Calculated properties

With r2SCAN+rVV10, we obtain for a C atom (in C13H17HfO; bonded to 3 C and Hf; one of 2 alike) of reacted Hf(MeCp)2Me(OMe) (split into C13H17HfO (on Mo and O) and CH3 (on Mo)) on Mo(110) with half a monolayer of O adsorbed at three-fold hollows in a (2×1) pattern (adsorbed at an areal density of 0.55/nm²) (remark: other products may be lower) a lower end of the C–C bond-length range of 1.41 Å, a maximum C–C bond length of 1.49 Å, a bond distance R(C–Hf) of 2.59 Å and a vertical position with respect to the top non-H surface atom prior to adsorption of 3.0 Å.
Calculations on a C atom (in a molecule with no bond to the surface; bonded to 3 C and Ru; one of 2 alike) of intact adsorbed Ru(EtCp)2 on amorphous HfO₂ surface at a coverage of 6.7 OH per nm² (adsorbed at an areal density of 0.84/nm²) with r2SCAN+rVV10 (remark: one small patch, and a learned potential made the glass) yield a lower end of the C–C bond-length range of 1.43 Å, a maximum C–C bond length of 1.49 Å, a bond distance R(C–Ru) of 2.20 Å and a vertical position with respect to the top non-H surface atom prior to adsorption of 0.5 Å.